First-principles data

amorphous Si2N2O with 1.7 NH2, 3.4 OH and 3.4 NH per nm², recoil ejection of NH from the surface, kick along the outward normal to the group NH as a whole, which has 2 N-Si bonds to the surface and whose N lies 1.94 Å below the highest atom, 1.18 nm² cell at 0 K, one trajectory after a recoil of 10.66 eV / r2SCAN molecular dynamics (remark: a learned potential made the glass) / magnetization integrated over the atomic spheres of the NH at 4.76 fs 0.00 μB / magnetization integrated over the atomic spheres of the NH at 10.3 fs 0.00 μB / magnetization integrated over the atomic spheres of the NH at 18.48 fs 0.30 μB / magnetization integrated over the atomic spheres of the NH at 30.84 fs 1.10 μB / magnetization integrated over the atomic spheres of the NH at 44.21 fs 1.19 μB / magnetization integrated over the atomic spheres of the NH at 58.4 fs 1.27 μB